Computed values

Calculations on WSe3 (space group Pm-3m) with PW91 (remark: doubtful) yield an average electron speed at the Fermi level of 5.426 10⁵ m/s.